First-principles data

neutral Sn–O bond hydrolysis in Sn(OH)₃–OSn(OH)₃ (SnO₂ cluster model) in water, pure-water hydrolysis, 6 explicit water molecules added; ωB97M-V/SMD//B3LYP-D4 (remark: this method missed its lab check; includes the metal's uptake of water; the metal may hold too few waters; forms with a further bridge, which can be much lower, were left out); ΔG_TS relative to the free reactants for Sn–O bond scission at 25 °C: -62.8 kJ/mol; ΔG(separated reactants → product complex) at 25 °C: -95.2 kJ/mol